Task: estimate the r²SCAN+rVV10 result for tricarbonyl(1,3-cyclohexadiene)ruthenium adsorbed on a full inhibitor layer of butanal (bound by butanal → C4H7O* + ½ H2; 3.8 per nm²), less one molecule per cell, on bare ruthenium(0001) (1.57 nm² surface unit cell) (remark: it binds more strongly between the inhibitors; the inhibitors move aside, over an unknown barrier).
Answer: d$_{min}$(O_molecule–Ru_surface) 2.30 Å, vertical position of the precursor's Ru atom relative to the topmost non-hydrogen atom of the unperturbed layer, positive above 0.8 Å and adsorbate net charge from Bader analysis -0.04 e